clean (110) facet of W, reaction Y(MeCp)3 → C18H20Y* + H* (by C-H scission; Y(MeCp)3 = tris(methylcyclopentadienyl)yttrium) at a full inhibitor layer of aniline (bound by aniline → C6H6N* + ½ H2; 2.7 per nm²), less one molecule per cell,, A = 1.48 nm², P = 10 Pa; transition-state theory on rev-vdW-DF2//r2SCAN+rVV10 (remark: not checked against measurements; an unconfirmed saddle; with estimated vibrations); k_B T² d ln k/dT for the reaction from the adsorbed state at 250 °C: 0.56 eV; log10 of the forward rate constant from the adsorbed state (s⁻¹) at 250 °C: 7.7; log10 of the rate constant of the reverse reaction in s⁻¹ at 250 °C: 5.8; log10 of the reaction probability at 250 °C: 0.0
clean (111) facet of Cu, reaction Ru(dmpd)2 → C14H21Ru* + H* (by C-H scission; Ru(dmpd)2 = bis(2,4-dimethylpentadienyl)ruthenium) at a full inhibitor layer of butanethiol (bound by BuSH → C4H9S* + ½ H2; 6.1 per nm²), less one molecule per cell,, A = 1.48 nm², P = 10 Pa; transition-state theory on optB88-vdW//r2SCAN+rVV10 (remark: not checked against measurements; a higher saddle may lie on the way; a surface atom is drawn up, over an unknown barrier; an unconfirmed saddle; with estimated vibrations); k_B T² d ln k/dT for the reaction from the adsorbed state at 250 °C: 3.36 eV; log10 of the forward rate constant from the adsorbed state (s⁻¹) at 250 °C: -18.0; log10 of the reaction probability at 250 °C: -30.1
clean (100) surface of TiN, reaction Ru(tmm)(CO)3 → Ru(tmm)(CO)2* + CO* (Ru(tmm)(CO)3 = tricarbonyl(trimethylenemethane)ruthenium) at a full inhibitor layer of pinacolborane (bound by HBpin → HBpin*; 2.2 per nm²), A = 1.78 nm², P = 10 Pa; transition-state theory on rev-vdW-DF2//r2SCAN+rVV10 (remark: not checked against measurements; from a constrained structure, not a true saddle; with estimated vibrations); k_B T² d ln k/dT for the reaction from the adsorbed state at 250 °C: 1.31 eV; log10 of the forward rate constant from the adsorbed state (s⁻¹) at 250 °C: -1.3; log10 of the rate constant of the reverse reaction in s⁻¹ at 250 °C: 7.4; log10 of forward reaction events per site per second at 250 °C, disregarding the reverse reaction: -12.6
α-cristobalite SiO2(101) slab terminated with NH2 at 4.9 groups/nm², reaction N-H* + Ru(tmm)(CO)3 → N-Ru(CO)3(tmm·H)* (Ru(tmm)(CO)3 = tricarbonyl(trimethylenemethane)ruthenium), A = 1.63 nm², P = 10 Pa; transition-state theory on optB88-vdW//r2SCAN+rVV10 (remark: r2SCAN+rVV10 missed its lab check on sticking probabilities; a lower path may exist; the slab has a lower form; the surface is metastable, as it has a lower form; with estimated vibrations); k_B T² d ln k/dT for the reaction from the adsorbed state at 250 °C: 1.01 eV; log10 of the forward rate constant from the adsorbed state (s⁻¹) at 250 °C: 2.6; log10 of the rate constant of the reverse reaction in s⁻¹ at 250 °C: 5.5; log10 of forward reaction events per site per second at 250 °C, disregarding the reverse reaction: -4.6
amorphous Si3N4 with 4.3 NH2 and 4.3 NH per nm², carrying the product of N-H* + Ru(EtCp)(NC4H4) → N-Ru(EtCp)* + pyrrole, reaction Ru(EtCp)* + H2 → RuH(EtCp)* + H* (with that H on an atom that held the fragment), 1.16 nm² cell, gas at 10 Pa; transition-state theory on ωB97M-V//r2SCAN+rVV10 (remark: not checked against measurements; a higher saddle may lie on the way; a lower path may exist; its edge-sharing tetrahedra may be unusually reactive; one patch of a glass that a learned potential made; the precursor's own reaction is doubtful; the slab has a lower form); k_B T² d ln k/dT for the reaction from the adsorbed state at 250 °C: 0.89 eV; log10 of the forward rate constant from the adsorbed state (s⁻¹) at 250 °C: 1.9; log10 of the rate constant of the reverse reaction in s⁻¹ at 250 °C: 3.2; log10 of forward reaction events per site per second at 250 °C, disregarding the reverse reaction: -5.6
clean (0001) facet of Ru, reaction CH3S* + H2O → MeSH + OH* at a full inhibitor layer of methanethiol (bound by MeSH → CH3S* + ½ H2; 6.3 per nm²), A = 1.57 nm², P = 10 Pa; transition-state theory on optB88-vdW//r2SCAN+rVV10 (remark: r2SCAN+rVV10 missed its lab check on layers' densities and losses; a higher saddle may lie on the way); k_B T² d ln k/dT for the reaction from the adsorbed state at 250 °C: 0.99 eV; log10 of the forward rate constant from the adsorbed state (s⁻¹) at 250 °C: 2.2; log10 of the rate constant of the reverse reaction in s⁻¹ at 250 °C: 12.7; log10 of the reaction probability at 250 °C: -14.0
hydroxylated m-HfO2(-111) (2.3 terminal OH/nm², 2.3 bridging OH/nm²), reaction Mo(CO)6 → Mo(CO)5* + CO, A = 1.31 nm², P = 10 Pa; transition-state theory on r2SCAN+rVV10 (remark: this method missed its lab check on sticking probabilities; with estimated vibrations); k_B T² d ln k/dT for the reaction from the adsorbed state at 250 °C: 1.26 eV; log₁₀ of the Arrhenius prefactor for the surface reaction starting from the adsorbed state, in s⁻¹, at 250 °C: 13.3; log10 of the forward rate constant from the adsorbed state (s⁻¹) at 250 °C: 1.1; log10 of the rate constant of the reverse reaction in s⁻¹ at 250 °C: 2.5; log10 of the reaction probability at 250 °C: -8.5
clean (111) facet of Ir, reaction HfCl4 → HfCl3* + Cl* at a full inhibitor layer of aniline (bound by aniline → aniline*; 1.3 per nm²), A = 1.59 nm², P = 10 Pa; transition-state theory on optB88-vdW//r2SCAN+rVV10 (remark: not checked against measurements; with estimated vibrations); k_B T² d ln k/dT for the reaction from the adsorbed state at 250 °C: 0.39 eV; log10 of the forward rate constant from the adsorbed state (s⁻¹) at 250 °C: 9.3; log10 of the rate constant of the reverse reaction in s⁻¹ at 250 °C: 8.2; log10 of forward reaction events per site per second at 250 °C, disregarding the reverse reaction: 4.1